Simulation summary

formula & space group & case & theory & remark & log10 of the hydrogen solubility (atoms per host atom) at 100 °C & log10 of the hydrogen solubility (atoms per host atom) at 400 °C & log10 of the hydrogen solubility (atoms per host atom) at 800 °C \\
\hline
hexagonal niobium(III) nitride & P-6m2 & interstitial H atom (H$_{i}$), under 1 bar of H2, if no compound forms & RPBE on rescaled r²SCAN geometries & not checked against measurements & -16.6 & -10.9 & -8.3 \\
hexagonal zirconium & P6$_{3}$/mmc & interstitial H atom (H$_{i}$), under 1 bar of H2, if no compound forms & r²SCAN+rVV10 on rescaled r²SCAN geometries & beyond the dilute limit, so only a formal value & 4.5 & 1.1 & -0.4 \\
cubic platinum & Fm-3m & H bound to a monovacancy, vacancies in equilibrium, under 1 bar of H2, if no compound forms & r2SCAN meta-GGA & not checked against measurements; run without spin, though r2SCAN would give the crystal moments & -10.1 & -6.7 & -5.1 \\
hexagonal cobalt metal & P6$_{3}$/mmc & H bound to a monovacancy, ferromagnetic, vacancies in equilibrium, under 1 bar of H2, if no compound forms & r²SCAN on rescaled RPBE geometries & not checked against measurements; this functional tends to overestimate metals' moments & -25.8 & -15.4 & -10.5 \\
Nb2N & P-31m & interstitial H, under 1 bar of H2, if no compound forms & r2SCAN meta-GGA & not checked against measurements & -2.8 & -3.3 & -3.4 \\
V & Im-3m & H trapped at a vacancy, vacancies in equilibrium, under 1 bar of H2, if no compound forms & r²SCAN+rVV10 on rescaled r²SCAN geometries & not checked against measurements; run without spin, though r2SCAN would give the crystal moments & -27.8 & -16.6 & -11.4 \\
hexagonal hafnium metal & P6$_{3}$/mmc & H bound to a monovacancy, vacancies in equilibrium, under 1 bar of H2, if no compound forms & PBEsol on rescaled r²SCAN geometries & not checked against measurements & -23.5 & -14.2 & -9.9 \\
hexagonal tantalum diboride & P6/mmm & interstitial H atom (H$_{i}$), under 1 bar of H2, if no compound forms & RPBE on rescaled r²SCAN geometries & not checked against measurements; the real crystal is probably full of vacancies, unlike this ideal one & -40.2 & -23.9 & -16.3 \\